{"compound": "Li2LaInO4", "space_group": "#121", "method": "r²SCAN", "density [g/cm3]": 5.496, "nearest-neighbor distance averaged over all atoms [Å]": 2.060, "cell length a [Å]": 5.404, "lattice constant c [Å]": 6.861, "average distance from the In site to its 4 nearest neighbors [Å]": 2.067}
{"compound": "BaAg2Ga3", "space_group": "#191", "method": "optB88-vdW", "enthalpy of formation [eV/atom]": -0.29}